DFT results

According to r2SCAN+rVV10, black P has an a-axis thermal pressure coefficient at 300 K of 1.3 MPa/K, a b-axis thermal pressure coefficient at 300 K of 0.46 MPa/K and a temperature derivative of thermal pressure in the c direction at 300 K of 0.61 MPa/K.

At the r²SCAN level, wurtzite BP shows an a-axis thermal pressure coefficient at 300 K of 1.5 MPa/K, a b-axis thermal pressure coefficient at 300 K of 1.5 MPa/K and a temperature derivative of thermal pressure in the c direction at 300 K of 1.6 MPa/K.

According to r²SCAN, alpha-Ti3SiC2 has an a-axis thermal pressure coefficient at 300 K of 3.9 MPa/K, a b-axis thermal pressure coefficient at 300 K of 3.9 MPa/K and a temperature derivative of thermal pressure in the c direction at 300 K of 4.2 MPa/K.

At the r2SCAN+rVV10 level, rhombohedral ordered Sn0.75Ge0.25Te (R3m, #160) shows an a-axis thermal pressure coefficient at 300 K of 2.1 MPa/K, a b-axis thermal pressure coefficient at 300 K of 2.1 MPa/K and a temperature derivative of thermal pressure in the c direction at 300 K of 1.1 MPa/K.

According to r2SCAN+rVV10, hexagonal GaTe (P63/mmc, #194) has an a-axis thermal pressure coefficient at 300 K of 0.94 MPa/K, a b-axis thermal pressure coefficient at 300 K of 0.94 MPa/K and a temperature derivative of thermal pressure in the c direction at 300 K of 0.58 MPa/K.

According to r²SCAN, MgIn2O4 (P4122) has an a-axis thermal pressure coefficient at 300 K of 2.8 MPa/K, a b-axis thermal pressure coefficient at 300 K of 2.8 MPa/K and a temperature derivative of thermal pressure in the c direction at 300 K of 2.8 MPa/K.

At the r²SCAN level, Fe2P-type Ni2P shows an a-axis thermal pressure coefficient at 300 K of 8.7 MPa/K, a b-axis thermal pressure coefficient at 300 K of 8.7 MPa/K and a temperature derivative of thermal pressure in the c direction at 300 K of 10.3 MPa/K.

According to r2SCAN+rVV10, orthorhombic MnBa2Te3 (Pnma, #62) has an a-axis thermal pressure coefficient at 300 K of 1.4 MPa/K, a b-axis thermal pressure coefficient at 300 K of 1.6 MPa/K and a temperature derivative of thermal pressure in the c direction at 300 K of 1.5 MPa/K.